Calculated properties

Compound & System & Functional & Remark & Mean bond length in cation layer 7 (counted from the polarization's positive face) [Å] & Mean bond length in cation layer 8 (counted from the polarization's positive face) [Å] & Mean bond length in cation layer 9 (counted from the polarization's positive face) [Å] & Mean bond length in cation layer 10 (counted from the polarization's positive face) [Å] \\
\hline
a free-standing (011) film of 10 cation layers cut from polar orthorhombic (Pca21) ZrO2 & polar axis c, bare & r2SCAN+rVV10 & not checked against measurements; it may have no barrier to the lower form; only metastable & 2.129 & 2.133 & 2.132 & 2.091 \\